{"compound": "rutile germanium oxide", "system": "substitutional Co on the Ge site, charge -2, spin 3/2, about D2h symmetry, nucleus: Ge with 6 O at 1.81 to 1.93 Å, 3.43 Å from the atom with the most spin, mean of 4 alike", "method": "DD-PBE0 on HSE06 geometries", "quadrupole coupling eQVzz/h of ⁷³Ge [MHz]": 34.2, "net spin on the atom (in its Voronoi cell) [electrons]": 0.002}